Simulation summary

formula; space group; system; experiment; theory; remark; result
Ni6GaSn; P-6m2, no. 187; neutral nickel vacancy defect (site 1 of 2), 24-atom cell, from the pure elements; -; MACE-MPA-0 (machine-learned potential); -; defect formation energy 0.94 eV
bridgmanite (MgSiO3); Pnma, no. 62; -; MgSiO3 (enstatite, Pbca): band gap 8.8 eV (300 K, normal-incidence specular reflectance); DFT-LDA; -; calculated E_g 6.17 eV
In2Ga2AlSb3As2; Cm, no. 8; -; -; DFT (PBE); -; "theoretical density 5.074 g/cm3; mean nearest-neighbour (NN) spacing 2.595 Å; lattice parameter a 14.54 Å; lattice parameter b 4.391 Å; lattice parameter c 10.76 Å; lattice angle β of the conventional cell 119.7 °"
Cu2InAlO4; Pnnm, no. 58; -; -; revPBE; -; m_e* 0.53 m0
NbMo2S6; Cm, no. 8; sheet, 2 layers; -; DFT-LDA; -; E_vac − E_F 6.28 eV
WGeSi; P4/nmm, no. 129; (1 0 0) surface, 6.5 Å film; -; DFT (PBE); -; D(E) averaged from about 0.2 eV below to about 0.2 eV above E_F 0.724 states/eV per atom
AuNiPdSn; P3m1, no. 156; -; -; MACE-MPA-0 (machine-learned potential); -; formation enthalpy -0.06 eV/atom
Al2In4N3P3; Cm, no. 8; -; -; DFT-LDA; doubtful: it includes the strain energy of another functional's geometry; formation enthalpy -0.29 eV/atom
PdP2; C2/c, no. 15; -; band gap 0.65 eV; HSE06 hybrid DFT; -; calculated E_g 0.85 eV
orthorhombic ZnSiN2; Pna21; (100) surface, 7.9 Å film; -; DFT (PBEsol); -; "mean nearest-neighbour (NN) spacing 1.747 Å; vertical distance between the film's topmost and bottommost nuclei 6.360 Å; shortest interatomic contact 1.646 Å"
SnGeTe2; R3m; (11-20) surface, 4.3 Å film; -; DFT (PBEsol); -; "mean nearest-neighbour (NN) spacing 2.832 Å; vertical distance between the film's topmost and bottommost nuclei 2.323 Å; shortest interatomic contact 2.761 Å"
WMoS2Se2; Pm, no. 6; sheet, 2 layers; -; PBE+D3(BJ); -; "mean nearest-neighbour (NN) spacing 2.444 Å; out-of-plane distance between the outermost atoms 9.541 Å; average interlayer spacing 6.189 Å"